Simulation summary

compound, space group, system, theory, DOS within ~0.4 eV of EF [states/eV per atom]
SrCaPt8B2, "P-31m, trigonal", "point defect V_Pt× (6-fold site), 36-atom host supercell", HSE06, 0.370
Sr2Zn7Al, "C222, orthorhombic", "point defect Ca_Sr, site fraction 1/6", r2SCAN, 0.434
MgPt2Al, "I4/mmm, tetragonal", "point defect V_Al×, 32-atom host supercell", PBEsol, 0.222
Ti2RhGa3, "P63/mmc, hexagonal", "point defect Pb_Ga (11-fold site), site fraction 1/18", r2SCAN, 0.557